Computed values

Compound  System  Functional  Remark  Isotropic ¹³C hyperfine coupling a [MHz]  Axial ¹³C hyperfine coupling b (A∥ = a + 2b) [MHz]  Net spin on the atom (in its Voronoi cell) [electrons]  Net s spin on the atom (in its PAW sphere) [electrons]  Net p spin on the atom (in its PAW sphere) [electrons]
4H-silicon carbide  sulfur–vacancy complex (S$_{C}$–V$_{Si}$), 4H polytype, charge +1, spin 3/2, on the hexagonal site of Si and the quasi-cubic site of C, about Cs symmetry, nucleus: C with 3 Si at 1.84 to 1.85 Å, with the most spin, mean of 3 alike  HSE06 hybrid DFT  a state with opposed spins is lower; the ground state is unsure  34.6  21.2  0.745  0.027  0.362
cubic diamond (carbon)  substitutional lithium atom (Li$_{C}$), charge +1, spin 1, about C3v symmetry, nucleus: C with 4 C at 1.52 to 1.56 Å and 1 Li at 2.06 Å, 1.52 Å from the atom with the most spin, mean of 3 alike  HSE06 hybrid DFT  may be spin-contaminated  -7.15  1.35  0.007  -0.002  -0.003